Computed values

ωB97M-V//ωB97X-D3(BJ) predicts that the gas-phase dissociative ionization e⁻ + ZrF(NH2) → Zr(NH2)⁺ + F + 2 e⁻ (remark: not checked against measurements; a ground state's spin is unsure) has a thermochemical threshold at 0 K of 12.65 eV.

B2GP-PLYP-D3(BJ)//ωB97X-D3(BJ) gives the Zr(SiH$_3$)Cl$_2$⁺ (rearranged) + Cl + 2e⁻ channel in the electron ionization of gas-phase Zr(SiH$_3$)Cl$_3$ (remark: not checked against measurements) a thermochemical threshold at 0 K of 12.19 eV.

ωB97M-V//ωB97X-D3(BJ) gives the electron-induced heterolytic dissociation NiCl$_2$(AsH$_3$) → NiCl$_2$⁻ + AsH$_3$⁺ in the gas phase (remark: not checked against measurements) a thermochemical threshold at 0 K of 7.37 eV.

B2GP-PLYP-D3(BJ)//ωB97X-D3(BJ) gives the gas-phase electron-impact dissociative ionization GeH$_2$(OH$_2$) + e⁻ → H⁺ + GeH(OH$_2$) + 2e⁻ (remark: not checked against measurements) a thermochemical threshold at 0 K of 16.49 eV.

r2SCAN-D4//ωB97X-D3(BJ) gives electron-impact dissociative attachment of MoH$_2$Cl gas forming MoH$_2$ and Cl⁻ (remark: not checked against measurements) a thermochemical threshold at 0 K of 0.44 eV.

PBE0-D3(BJ)//ωB97X-D3(BJ) predicts that the gas-phase dissociative electron attachment e⁻ + SeMe → Se⁻ + CH3 (remark: not checked against measurements) has a thermochemical threshold at 0 K of 0.74 eV.

B2GP-PLYP-D3(BJ)//ωB97X-D3(BJ) gives the gas-phase dissociative ionization e⁻ + SeH(tBu) → SeH + tBu⁺ + 2 e⁻ (remark: not checked against measurements) a thermochemical threshold at 0 K of 9.20 eV.

PBE0-D3(BJ)//ωB97X-D3(BJ) gives the gas-phase dissociative ionization e⁻ + CoCl(NH2) → Co(NH2)⁺ + Cl + 2 e⁻ (remark: not checked against measurements) a thermochemical threshold at 0 K of 11.73 eV.